PBEsol + dilute-defect thermodynamics gives tantalum disilicide (P6$_{2}$22) (Si-rich by 0.2 at.%) (remark: the same calculation in r2SCAN missed its lab check on diffusion in compounds) an effective activation energy for Si-vacancy-mediated diffusion in the basal plane at 300 °C (formation + migration) of 3.63 eV, a Q$_{eff}$ ⊥ c (300 °C, Ta antisite-vacancy pair, formation + migration) of 10.27 eV and an effective activation energy for Si interstitial-mediated diffusion in the basal plane at 300 °C (formation + migration) of 3.67 eV.